Computed values

| Formula | System | Functional | Remark | Result |
|---|---|---|---|---|
| 2×1-reconstructed Si(100) with both atoms of each dimer terminated by one H apiece | reaction AsH3 → AsH2* + H* (opening one of the surface's Si-Si bonds), A = 1.18 nm² per cell | r²SCAN+rVV10 | this method missed its lab check on barriers | activation energy E_a referenced to the adsorbed state 1.78 eV; TS energy relative to separated reactants 1.58 eV |
| α-quartz SiO2(0001) surface with 9.7 geminal OH groups per nm² | etch step (*O)Si(OH)3 + H2O(g) → *OH + Si(OH)4(g) (H2O breaking the last Si-O back bond, with a neighbouring group of the surface as the proton's relay; once the site has reacted with 1 H2O), simulation cell of 1.44 nm² | HSE06-D3(BJ)//r²SCAN+rVV10 with a ωB97M-V cluster correction | r2SCAN+rVV10 missed its lab check on barriers; a higher saddle may lie on the way | forward barrier from the adsorbed state 1.87 eV; barrier height relative to the separated reactants 1.27 eV; energy barrier for the back reaction from the adsorbed product complex 1.46 eV |
| β-Si3N4(0001) with surface group densities of 6.0 nm⁻² for NH2 and 6.0 nm⁻² for NH | etch step (*N)2SiF2 + HF(g) + MeOH(g) → (*N)SiF3 + *NH + CH3OH(g) (HF breaking the Si-N back bond, with MeOH as the proton's relay; once the site has reacted with 1 HF; the site also has a dative bond to *NH2), simulation cell of 1.50 nm² | r²SCAN+rVV10 | this method missed its lab check on barriers; a lower adsorbed state, with the proton already passed, may exist; a lower path may exist | forward barrier from the adsorbed state 1.09 eV |
| amorphous HfO2 with 6.7 OH/nm² | reaction SiMe3(NHSiMe3) → SiMe3* + NHSiMe3* (SiMe3(NHSiMe3) = hexamethyldisilazane), A = 1.19 nm² per cell | r²SCAN+rVV10 | this method missed its lab check on barriers; one patch of a glass that a learned potential made | activation energy E_a referenced to the adsorbed state 1.21 eV; TS energy relative to separated reactants 0.10 eV |